When a Pb-site vacancy in O$_8$Pb$_2$Ti$_3$ (C2/m) (optimal growth conditions for forming the defect) is calculated with r²SCAN+rVV10 with HSE06 band edges (remark: further charges may be stable), the formation energy with Fermi level in mid gap is 0.52 eV.